Calculated properties

Task: estimate the DFT-r2SCAN result for ZnSe (F-43m) with Br on 1.56% of the Se sites (3.4×10²⁰ cm⁻³) (periodic array of neutral dopants, at the undoped r2SCAN lattice, site symmetry -43m) (remark: not checked against measurements).
Answer: mean nearest-neighbor distance of Br 2.687 Å, displacement of Br from the lattice site 0.00 Å and mean nearest-neighbor distance of the replaced atom in the undoped host 2.454 Å